First-principles data

ThPoO (P4/nmm, No. 129)
functional: r2SCAN+SOC
VB spin splitting: 0.00 meV
spin-splitting coefficient αVB: 0.00 eV Å
spin-orbit-induced spin splitting in the conduction band: 0.00 meV
k-linear conduction-band spin-splitting coefficient: 0.00 eV Å

RbAsF4 (P2_1, No. 4)
functional: r2SCAN
distance between the nearest arsenic and fluorine atoms: 1.76 Å
distance between the nearest rubidium and fluorine atoms: 2.88 Å